DFT results

With PET-OMat-S (machine-learned potential), we obtain for cubic perovskite BaMoO₃ (space group #221) a V/N of 14.2 Å³ per atom.